Sc2GeHfO7 [Cm] (+2% biaxial strain in the (001) plane, other dimensions held) was studied in DFT-PBE, where its E_strain equals 9.674 meV/atom and its average of the two in-plane principal stresses (tension taken as positive) equals 5.746 GPa.

Within DFT-r2SCAN, hexagonal InTi2C [P6_3/mmc, No. 194] (at 12 GPa) is found to have a volume per atom of 13.9 Å3/atom.

GeC [F-43m] (on the lattice of SiC) was studied in DFT-r2SCAN (remark: doubtful), where its elastic constant C11 equals 488.0 GPa.

Within DFT-HSE06, InScAl2O6 [P21/c] (+1% biaxial strain in the (001) plane) is found to have a calculated band gap of 3.33 eV.